Calculated properties

Crystal & Case & Functional & Remark & ETS − EIS, with the reactants adsorbed separately as the initial state [eV] \\
\hline
reaction of Al(CH3CH(CH2)CH3)3I* with ScI2* to give Al(CH3CH(CH2)CH3)2I* and Sc(CH3CH(CH2)CH3)I2* on the Al/Sc-terminated (111) surface of Al3Sc & - & RPBE//rev-vdW-DF2 & an adsorbate has partly split; the saddle is only one stage's, and another may be higher; the barrier may be too low, as DFT didn't follow the whole path; DFT didn't follow the whole path & 0.42 \\
the reaction Ti(N(CH3)2)2Cl* + AlH3Cl* → TiH(N(CH3)2)2Cl* + AlH2Cl* on Al-terminated Al3Ti(110) & - & optB88-vdW//rev-vdW-DF2 & the same calculation in rev-vdW-DF2 missed its lab check & 0.39 \\
the reaction CH2C(O)CHCCHC* + O* → CHC(O)CHCCHC* + OH* on Ru(0001) & - & RPBE//rev-vdW-DF2 & - & 2.00 \\
NH3(a) + F(a) → NH2(a) + HF(a) on NbSi2(10-12) (Si-terminated) & - & r2SCAN+rVV10//rev-vdW-DF2 & the same calculation in rev-vdW-DF2 missed its lab check & 1.24 \\
surface reaction Cu(C2H5)(ads) + H(ads) → Cu(ads) + C2H6(ads) on Cu(111) & - & optB88-vdW//rev-vdW-DF2 & the same calculation in rev-vdW-DF2 missed its lab check; the saddle is only one stage's, and another may be higher; DFT didn't follow the whole path & 0.72 \\
reaction Ti(CH3CH(CH2)CH3)Cl3* + H* → TiCl3* + CH3CH(CH3)CH3* on Al-terminated γ-TiAl(110) & - & rev-vdW-DF2 & this method missed its lab check; a much lower path may exist & 1.31 \\
Langmuir–Hinshelwood step HCOOH* + Cl* → HCOO* + HCl* on the (110) surface of Mo precovered with 8.0 Cl per nm² & in-plane cell area 1.12 nm² & RPBE//rev-vdW-DF2 & the layer rearranges into a higher form than its reference, and a lower one may exist; the barrier may be far too high, as the path may not begin at the reactant's lowest pose & 0.66 \\
the reaction Ta(CH3)2* + H* → Ta(CH3)* + CH4* on N-terminated ε-TaN(10-11) & - & r2SCAN+rVV10//rev-vdW-DF2 & the same calculation in rev-vdW-DF2 missed its lab check; the saddle is only one stage's, and another may be higher; DFT didn't follow the whole path & 1.99 \\
reaction Rh(C2H4)2(Cp)* + H* → Rh(C2H4)2* + CpH* on Rh(111) & - & optB88-vdW//rev-vdW-DF2 & the same calculation in rev-vdW-DF2 missed its lab check; only an estimate, as no saddle converged & 0.87 \\
Cu* + Al(CH3)3Cl* → Cu(CH3)* + Al(CH3)2Cl* on Al-terminated θ-CuAl2(001) & - & optB88-vdW//rev-vdW-DF2 & the same calculation in rev-vdW-DF2 missed its lab check; the surface itself rearranges; the saddle is only one stage's, and another may be higher; DFT didn't follow the whole path & 0.37 \\
reaction CoCl2* + H* → CoCl* + HCl* on the Co/Si-terminated CoSi2(110) surface & - & rev-vdW-DF2 & this method missed its lab check & 1.70 \\
the reaction Ir(acac)3* + H* → Ir(acac)2* + Hacac* on Ir(211) & Hacac: acetylacetone (enol), acac: acetylacetonate & rev-vdW-DF2 & this method missed its lab check; the path may rise further; only an estimate, as no saddle converged & 2.12 \\
the reaction acac* + CH3OH* → Hacac* + CH3O* on Ni(111) & Hacac: acetylacetone (enol), acac: acetylacetonate & RPBE//rev-vdW-DF2 & - & 0.44 \\
reaction H2* + I* → HI* + H* on Si-terminated hexagonal MoSi2(10-11) & - & RPBE//rev-vdW-DF2 & the surface itself rearranges; DFT didn't follow the whole path & 1.30 \\
TaCl5(a) + H(a) → TaCl4(a) + HCl(a) on Al3Ta(110) (Al-terminated) & - & r2SCAN+rVV10//rev-vdW-DF2 & the same calculation in rev-vdW-DF2 missed its lab check; only an estimate, as no saddle converged & 1.06 \\
step in which adsorbed RhCl(PF3)2 and adsorbed Al(CH3)2 react to give adsorbed Al(CH3)2Cl and adsorbed Rh(PF3)2 on Al/Rh-terminated RhAl(110) & - & optB88-vdW//rev-vdW-DF2 & the same calculation in rev-vdW-DF2 missed its lab check; only an estimate, as no saddle converged; the top lies below the separated reactants or products & -0.44 \\
reaction SiCl* + H* → HCl* + Si* on Si-terminated ZrSi2(021) (axes c < a < b) & - & rev-vdW-DF2 & this method missed its lab check & 1.87 \\
the reaction NH* + O* → OH* + N* on Ni/Si-terminated NiSi(010) (axes b < a < c) & - & rev-vdW-DF2 & this method missed its lab check & 1.56 \\
the reaction Mo((CH3)3CNH)N* + H* → MoN* + (CH3)3CNH2* on Mo/N-terminated β-Mo2N(001) & - & optB88-vdW//rev-vdW-DF2 & the same calculation in rev-vdW-DF2 missed its lab check; the saddle is only one stage's, and another may be higher; DFT didn't follow the whole path & 1.91 \\
reaction Ti(CH3CH(CH3)O)3(NH2)* + H* → Ti(CH3CH(CH3)O)2(NH2)* + CH3CH(CH3)OH* on N/Ti-terminated TiN(100) & - & optB88-vdW//rev-vdW-DF2 & the same calculation in rev-vdW-DF2 missed its lab check; the saddle is only one stage's, and another may be higher; DFT didn't follow the whole path & 1.98 \\
the reaction Ni(CH2CHCH2)(Cp)* + H* → Ni(CH2CHCH2)* + CpH* on Al/Ni-terminated NiAl(110) & - & optB88-vdW//rev-vdW-DF2 & the same calculation in rev-vdW-DF2 missed its lab check; the path may rise further; only an estimate, as no saddle converged & 1.87 \\
reaction TiCl2* + H* → TiCl* + HCl* on Si/Ti-terminated C54-TiSi2(131) (axes a < b < c) & - & rev-vdW-DF2 & this method missed its lab check; freeing the products takes more than this barrier; the saddle is mainly another motion than the bond's breaking; a reactant or product has no intact minimum & 2.94 \\
the reaction MoCl5* + H* → MoCl4* + HCl* on Si-terminated Mo5Si3(110) & - & rev-vdW-DF2 & this method missed its lab check; only an estimate, as no saddle converged; further bonds break past the saddle & 2.24 \\
surface reaction CH3C(O)NCH2(ads) + O(ads) → CH3C(O)NCH(ads) + OH(ads) on Co(0001) & - & rev-vdW-DF2 & this method missed its lab check & 1.10 \\